Calculated properties

Calculations on BaTiNb2O8 (P-3m1, trigonal) with LDA+U yield a calculated VBM–CBM gap of 2.9 eV.
Calculations on Hf2WAu (P4/mmm, tetragonal) with PET-OMat-S (machine-learned potential) yield an average volume per atom of 19 A^3/atom.
With MACE-MPA-0 (machine-learned potential), we obtain for TiPdAg2 (Pmmn, orthorhombic) a polycrystalline shear modulus in the Voigt-Reuss-Hill approximation of 41.87 GPa, an isotropic Young's modulus in the Voigt–Reuss–Hill (VRH) scheme of 112.6 GPa, a Hill-averaged Poisson ratio of 0.344, an isotropic aggregate V_P of 4.373 km/s, a polycrystalline transverse sound velocity of 2.131 km/s and a Debye temperature derived from elastic moduli of 279.1 K.
Calculations on Ga2SeSTe (Cc, monoclinic) with PET-OMAD-S (machine-learned potential) yield an average volume per atom of 27 A^3/atom.